zircon-type hafnium silicate, point defect Mn_i by r²SCAN with HSE06 band edges (remark: a lower state may be missing; less sure for a partly filled d or f shell; the host's gap may be too narrow) => (+2/+1) charge transition level above the VBM 4.15 eV, (+2/+1) charge transition level below the CBM 3.09 eV
zinc-blende CdTe (F-43m), Cr on Cd's site by r²SCAN+rVV10 with HSE06 band edges (remark: such peaks were too low in GaN; this method missed its lab check on levels) => PL band maximum ħω_max for radiative capture of a CBM electron in charge state +1 1.00 eV
wurtzite gallium nitride, (N_i–Sc_Ga) defect complex, charge -1, atom: Sc with 5 N at 1.99 to 2.12 Å, part of the defect by HSE06 ΔSCF on r²SCAN geometries (remark: such values missed their lab check, which had only other elements) => Sc 2p XPS chemical shift vs. Sc on the Ga site (q = 0) -1.35 eV
rearranged form of amorphous Si3N4 with NH2 and NH, one impact of a neutral 35 eV Ar atom, incident along the normal, on a line that passes 1.12 Å from N 4.2 Å below the top and 0.41 Å from Si 5.2 Å below the top, slab at 0 K, depths below the host's highest atom, negative above it by r²SCAN molecular dynamics (remark: one trajectory, not a mean; a learned potential made the glass) => lattice kinetic energy of the slab at time 31.5 fs 0.85 eV, lattice kinetic energy of the slab at time 37.6 fs 5.66 eV, lattice kinetic energy of the slab at time 43.1 fs 9.20 eV, lattice kinetic energy of the slab at time 71.3 fs 10.14 eV, lattice kinetic energy of the slab at time 126.8 fs 12.46 eV, lattice kinetic energy of the slab at time 190.9 fs 8.94 eV